DFT results

[r²SCAN] ordered Ge0.2Si0.8 (space group #88): calculated largest Eg near the Fermi energy = 0.757 eV, calculated energy gap between occupied and unoccupied states = 0.757 eV; vs experimental value: Ge0.2Si0.8 (alloy, amorphous): optical gap 1.62 eV (film, hydrogenated (a-Si1-xGex:H), glow discharge)